With r2SCAN, we obtain for LaZrN2 (R-3m, No. 166) a lattice parameter a of 3.387 Å, a lattice parameter c of 17.65 Å, a ρ of 7.332 g/cm3 and a mean nearest-neighbour (NN) spacing of 2.378 Å. Calculations on IrAlO4 (I4_1md, No. 109) (at 7.5 GPa) with r2SCAN yield a lattice parameter a of 6.208 Å, a lattice parameter c of 5.936 Å, a ρ of 8.223 g/cm3, a mean nearest-neighbour (NN) spacing of 1.874 Å, a minimum distance from Ir to its nearest neighbors of 1.903 Å and a longest Ir–neighbour distance in the first coordination sphere of 1.965 Å. Calculations on Li2SnGeS4 (Cm, No. 8) (-1% biaxial strain in the (100) plane) with HSE06 yield a lattice parameter a of 8.330 Å, a unit-cell parameter b of 9.079 Å, a lattice parameter c of 5.889 Å, a ρ of 3.245 g/cm3, a mean nearest-neighbour (NN) spacing of 2.326 Å and a minimum distance from Li to its nearest neighbors of 2.454 Å. Calculations on Cd4SSe2Te (P-4m2) (+0.5% uniaxial strain along [001]) with HSE06 yield a lattice parameter a of 4.377 Å, a lattice parameter c of 12.36 Å, a ρ of 5.382 g/cm3, a mean nearest-neighbour (NN) spacing of 2.653 Å, a minimum distance from Cd to its nearest neighbors of 2.583 Å and a longest Cd–neighbour distance in the first coordination sphere of 2.804 Å. Calculations on Ga4B3As7 (R3m, No. 160) (-1% biaxial strain in the (0001) plane) with HSE06 yield a lattice parameter a of 3.700 Å, a lattice parameter c of 65.33 Å, a ρ of 5.375 g/cm3, a mean nearest-neighbour (NN) spacing of 2.203 Å, a minimum distance from As to its nearest neighbors of 2.067 Å and a longest As–neighbour distance in the first coordination sphere of 2.446 Å. Calculations on MgVO3 (Cmcm, No. 63) (-2% biaxial strain in the (010) plane) with r2SCAN yield a lattice parameter a of 5.142 Å, a unit-cell parameter b of 10.28 Å, a lattice parameter c of 5.121 Å, a ρ of 3.023 g/cm3, a mean nearest-neighbour (NN) spacing of 1.821 Å and a minimum distance from O to its nearest neighbors of 1.662 Å. Calculations on NiAs-type aluminium arsenide (-1% biaxial strain in the (0001) plane) with r2SCAN yield a lattice parameter a of 3.723 Å, a lattice parameter c of 5.953 Å, a ρ of 4.735 g/cm3, a mean nearest-neighbour (NN) spacing of 2.615 Å, a minimum distance from As to its nearest neighbors of 2.615 Å and a longest As–neighbour distance in the first coordination sphere of 2.615 Å. Experimentally, unstrained AlAs (F-43m) has a density of 3.73 g/cm³ (300 K). Calculations on Zn3STe2 (C222, No. 21) (-2.25% biaxial strain in the (001) plane) with HSE06 yield a lattice parameter a of 4.148 Å, a unit-cell parameter b of 6.865 Å, a lattice parameter c of 9.541 Å, a ρ of 5.909 g/cm3, a mean nearest-neighbour (NN) spacing of 2.537 Å and a minimum distance from S to its nearest neighbors of 2.440 Å. With r2SCAN, we obtain for CaInSn4 (Immm, No. 71) a lattice parameter a of 4.516 Å, a unit-cell parameter b of 6.881 Å, a lattice parameter c of 10.84 Å, a ρ of 6.209 g/cm3 and a mean nearest-neighbour (NN) spacing of 3.102 Å. Calculations on Hf6CN5 (C2/m) (-2.4% uniaxial strain along [010]) with PBEsol yield a lattice parameter a of 13.95 Å, a unit-cell parameter b of 3.113 Å, a lattice parameter c of 6.444 Å, a ρ of 14.07 g/cm3, a mean nearest-neighbour (NN) spacing of 2.232 Å and a minimum distance from Hf to its nearest neighbors of 2.227 Å. Calculations on Bi2TeO6 (Aea2) with r2SCAN yield a lattice parameter a of 5.385 Å, a unit-cell parameter b of 16.70 Å, a lattice parameter c of 5.395 Å, a ρ of 8.785 g/cm3, a mean nearest-neighbour (NN) spacing of 2.046 Å and a minimum distance from O to its nearest neighbors of 1.870 Å. With r2SCAN, we obtain for Ni3Ag3Sn2 (P4mm, No. 99) (-3.6% biaxial strain in the (001) plane) a lattice parameter a of 3.949 Å, a lattice parameter c of 7.975 Å, a ρ of 9.843 g/cm3, a mean nearest-neighbour (NN) spacing of 2.656 Å, a minimum distance from Ag to its nearest neighbors of 2.780 Å and a longest Ag–neighbour distance in the first coordination sphere of 3.165 Å. With r2SCAN, we obtain for TiAlB4 (P6/mmm, No. 191) (+3% biaxial strain in the (11-20) plane) a lattice parameter a of 3.066 Å, a lattice parameter c of 13.45 Å, a ρ of 3.645 g/cm3, a mean nearest-neighbour (NN) spacing of 1.958 Å, a minimum distance from B to its nearest neighbors of 1.741 Å and a longest B–neighbour distance in the first coordination sphere of 1.783 Å. With HSE06, we obtain for NaNbO3 (Pm-3m) (at 4 GPa) a lattice parameter a of 3.908 Å, a ρ of 4.559 g/cm3, a mean nearest-neighbour (NN) spacing of 2.116 Å, a minimum distance from Na to its nearest neighbors of 2.764 Å, a longest Na–neighbour distance in the first coordination sphere of 2.764 Å and a relative change in volume ΔV/V0 of -1.837 %. Experiment gives NaNbO3 (cubic perovskite, Pm-3m) at ambient pressure a = 3.949 Å. Experiment gives NaNbO3 (natroniobite) at ambient pressure a density of 4.4 g/cm³ (natural mineral). Calculations on B4P3As (P3m1, No. 156) with PBEsol yield a lattice parameter a of 3.226 Å, a lattice parameter c of 10.70 Å, a ρ of 3.634 g/cm3, a mean nearest-neighbour (NN) spacing of 1.973 Å, a minimum distance from B to its nearest neighbors of 1.958 Å and a longest B–neighbour distance in the first coordination sphere of 2.084 Å. With r2SCAN, we obtain for Ti4RuCo4Ni (P4/mmm, No. 123) a lattice parameter a of 3.015 Å, a lattice parameter c of 13.91 Å, a ρ of 7.708 g/cm3, a mean nearest-neighbour (NN) spacing of 2.516 Å, a minimum distance from Ru to its nearest neighbors of 2.636 Å and a longest Ru–neighbour distance in the first coordination sphere of 3.015 Å. Calculations on chalcopyrite CdSnAs2 (I-42d) (+0.75% biaxial strain in the (110) plane) with PBEsol yield a lattice parameter a of 6.115 Å, a lattice parameter c of 12.10 Å, a ρ of 5.593 g/cm3, a mean nearest-neighbour (NN) spacing of 2.633 Å, a minimum distance from Cd to its nearest neighbors of 2.640 Å and a longest Cd–neighbour distance in the first coordination sphere of 2.648 Å. As measured, unstrained CdSnAs2 (I-42d) has a = 6.093 Å. As measured, unstrained CdSnAs2 (chalcopyrite, I-42d) has a density of 5.72 g/cm³. Calculations on In2Al2P3Sb (R3m, No. 160) (-3% biaxial strain in the (11-20) plane) with r2SCAN yield a lattice parameter a of 4.048 Å, a lattice parameter c of 39.72 Å, a ρ of 4.295 g/cm3, a mean nearest-neighbour (NN) spacing of 2.434 Å, a minimum distance from P to its nearest neighbors of 2.320 Å and a longest P–neighbour distance in the first coordination sphere of 2.527 Å. With r2SCAN, we obtain for Ba3ZrTi2O9 (Pmm2, No. 25) a lattice parameter a of 4.077 Å, a unit-cell parameter b of 12.10 Å, a lattice parameter c of 4.159 Å, a ρ of 6.012 g/cm3, a mean nearest-neighbour (NN) spacing of 2.124 Å and a minimum distance from O to its nearest neighbors of 1.830 Å. With PBEsol, we obtain for elemental manganese (P6_3/mmc, No. 194) (at 10 GPa, started as P63/mmc) a lattice parameter a of 2.429 Å, a lattice parameter c of 11.77 Å, a ρ of 9.101 g/cm3, a mean nearest-neighbour (NN) spacing of 2.409 Å and a shortest distance between manganese and a neighbouring atom of 2.408 Å. Measurements on Mn (I-43m) at ambient pressure find a density of 7.3 g/cm³ (300 K). With r2SCAN, we obtain for RhAlCu2 (Pmm2, No. 25) a lattice parameter a of 2.730 Å, a unit-cell parameter b of 8.216 Å, a lattice parameter c of 4.578 Å, a ρ of 8.311 g/cm3, a mean nearest-neighbour (NN) spacing of 2.521 Å and a minimum distance from Rh to its nearest neighbors of 2.540 Å. With PBEsol, we obtain for SnSbSe2 (P21/m) a lattice parameter a of 4.727 Å, a unit-cell parameter b of 4.065 Å, a lattice parameter c of 11.03 Å, a ρ of 6.253 g/cm3, a mean nearest-neighbour (NN) spacing of 2.702 Å and a β angle of the conventional unit cell of 92.56 degrees. With PBEsol, we obtain for Cr3PtAu4 (P2/m, No. 10) (+1.2% uniaxial strain along [100]) a lattice parameter a of 5.661 Å, a unit-cell parameter b of 3.898 Å, a lattice parameter c of 5.632 Å, a ρ of 15.22 g/cm3, a mean nearest-neighbour (NN) spacing of 2.770 Å and a minimum distance from Pt to its nearest neighbors of 2.797 Å. With r2SCAN, we obtain for BaCu2InSe3S (Cm, No. 8) (-3% uniaxial strain along [010]) a lattice parameter a of 8.666 Å, a unit-cell parameter b of 9.336 Å, a lattice parameter c of 6.497 Å, a ρ of 5.484 g/cm3, a mean nearest-neighbour (NN) spacing of 2.529 Å and a minimum distance from Ba to its nearest neighbors of 3.165 Å.